compound & space group & case & theory & remark & result \\
\hline
cubic diamond (C) & - & $\mathrm{Mo_{C}}$ defect, defect conc. 1E20/cm³, zero charge, 2 unpaired e⁻ & HSE06 (partly with r2SCAN force constants) + T-matrix and Boltzmann transport & the same calculation in r2SCAN missed its lab check; leaves out scattering by the defect's spin or reorientation; from a small supercell, whose images affect the defect strongly & decrease in the lattice contribution to the thermal conductivity at room temperature 81 %; increase in inverse thermal conductivity at room temperature 1.6 m K/kW \\
surface step Mo(CH$_{2}$CHCH$_{2}$)* + O* → Mo(CH$_{2}$CCH$_{2}$)* + OH* on the (111) face of molybdenum & - & - & harmonic transition-state theory on optB88-vdW//rev-vdW-DF2 & the same calculation in rev-vdW-DF2 missed its lab check on barriers & log10 of the forward reaction rate per site in s⁻¹ at unit coverages and 200 °C 0.3; log10 of the forward reaction rate per site in s⁻¹ at unit coverages and 300 °C 2.4; log10 of the forward reaction rate per site in s⁻¹ at unit coverages and 400 °C 4.0; 300 °C reverse rate constant per site at unit coverages, log10(k/s⁻¹) 7.6 \\
the reaction RhCl2* → RhCl* + Cl* on Al/Rh-terminated RhAl(110) & - & - & harmonic transition-state theory on optB88-vdW//rev-vdW-DF2 & the same calculation in rev-vdW-DF2 missed its lab check on barriers & log10(k$_{1}$/s⁻¹), forward step, T = 200 °C 9.6; log10(k$_{1}$/s⁻¹), forward step, T = 300 °C 10.2; log10(k$_{1}$/s⁻¹), forward step, T = 400 °C 10.6; 300 °C reverse rate constant per site at unit coverages, log10(k/s⁻¹) 11.5 \\
Cl-covered Au(111) (3.4 Cl atoms per nm² on the terrace) & - & etch step *AuCl + *Cl → AuCl2(g) (the Au is an adatom, and takes Cl from the terrace), surface area of 1.16 nm² per cell & rev-vdW-DF2//r2SCAN+rVV10 & not checked against measurements; its electronic state is in doubt; the open-shell product is less sure; the saddle may be that of another motion & overall activation energy with desorption included, taken as the largest climb from any state to a later one 2.39 eV \\
V–SH bond cleavage in gas-phase V(SH) & - & - & ωB97M-V//ωB97X-D3(BJ) & not checked against measurements; a ground state's spin is unsure & bond dissociation energy D_0 3.13 eV \\
breaking of the Si-N bond in a cluster model of SiCN, Si(CH$_{3}$)$_{2}$(NH$_{2}$)-NHSiH$_{3}$, on reaction with H$_{3}$PO$_{4}$ in the aqueous phase & - & 3 added explicit waters, c(etchant) = 1 mol/L, along the associative path & ωB97M-V/SMD//B3LYP-D4 & this method missed its lab check; ωB97M-V's Si-N barriers are far below those from measured etch rates & maximum Gibbs energy rise from the reactants or any minimum to a later transition state at 25 °C 28.3 kJ mol⁻¹; log₁₀(k$_{TST}$/s⁻¹) per bond (25 °C, [etchant] = 1 M) 7.8 \\
NbAs & I41md & free-standing 1.77 nm thick (001) film, 12 atomic layers, unlike faces with the top one Nb-terminated, with 8.3 F atoms/nm² adsorbed in an ordered layer on the top face, 300 K, current along the more conductive in-plane <100> axis & r2SCAN meta-GGA & not checked against measurements & Sharvin conductance per unit width with E$_{F}$ shifted by -0.2 eV 10.5 G₀/nm; Sharvin conductance per unit width with E$_{F}$ shifted by -0.1 eV 9.56 G₀/nm; Sharvin conductance per unit width with E$_{F}$ shifted by +0.1 eV 5.90 G₀/nm; Sharvin conductance per unit width with E$_{F}$ shifted by +0.2 eV 4.59 G₀/nm \\
the gas-phase dissociative ionization e⁻ + SiH2Me → SiHMe⁺ + H + 2 e⁻ & - & - & ωB97M-V//ωB97X-D3(BJ) & not checked against measurements & thermochemical reaction threshold ΔE(0 K) 11.05 eV \\
gas-phase reaction TiCl3(NHiPr) → TiHCl3 + HN=CMe2 & - & - & CCSD(T)//PBE0-D3(BJ) & not checked against measurements & ΔH$_{rxn}$ at 298 K 220.2 kJ mol⁻¹ \\
arsenic-doped phosphorene, arsenic on the phosphorus site, free-standing monolayer & - & - & HSE06 hybrid DFT & - & stable charge state at midgap Fermi level 0.00 e; one and only stable charge state 0.00 e \\
F in place of one Ru atom 4.3 Å below the Al-terminated RuAl(100) surface & - & F relaxes off the site & r2SCAN+rVV10 on rescaled rev-vdW-DF2 geometries & the same calculation in rev-vdW-DF2 missed its lab check on pure metals & substitution energy ΔE$_{sub}$ (F source: HF gas minus 0.5 H$_{2}$, Ru sink: solid Ru) 2.28 eV \\
a free-standing (111) film of 6 cation layers cut from polar orthorhombic (Pca21) HfO2 & - & polar axis c, 1×2 cell, with 2 × (OH⁻ added on the positive face and H⁺ added on the negative face) per 90 Å² cell & r2SCAN+rVV10 & not checked against measurements & average bond length in cation layer 1 from the positive polar surface 2.138 Å; average bond length in cation layer 2 from the positive polar surface 2.131 Å; average bond length in cation layer 3 from the positive polar surface 2.132 Å; average bond length in cation layer 4 from the positive polar surface 2.131 Å; average bond length in cation layer 5 from the positive polar surface 2.130 Å; average bond length in cation layer 6 from the positive polar surface 2.110 Å \\
(11-20)-oriented 180° domain wall in LiI with the wurtzite structure & - & inversion domain boundary of armchair type, -3% equibiaxial strain ⊥ c & r2SCAN+rVV10 & this method missed its lab check & expansion perpendicular to the domain wall 7 pm \\
elementary step TiHN* → TiH* + N* over the TiN(100) facet terminated by both nitrogen and titanium & - & - & rev-vdW-DF2 & this method missed its lab check; the saddle has no imaginary mode on a rigid slab & activation energy (E$_{a}$) relative to the adsorbed reactant state 3.19 eV \\
gas-phase bond fission of PdBr$_{2}$ yielding PdBr + Br & - & - & ωB97M-V//ωB97X-D3(BJ) & not checked against measurements & bond dissociation energy D_0 1.57 eV \\
gaseous ZrCp(OH)3 & - & name: (cyclopentadienyl)trihydroxozirconium & binary-encounter-Bethe (BEB) theory on Hartree-Fock orbitals with an ωB97M-V threshold & not checked against measurements; Hartree-Fock's electronic state may differ from DFT's & total ionization cross section at an incident electron energy of 10 eV 0.311 Å²; total ionization cross section at an incident electron energy of 12 eV 1.00 Å²; total ionization cross section at an incident electron energy of 15 eV 2.52 Å²; total ionization cross section at an incident electron energy of 20 eV 6.32 Å²; total ionization cross section at an incident electron energy of 30 eV 12.3 Å²; total ionization cross section at an incident electron energy of 50 eV 17.7 Å² \\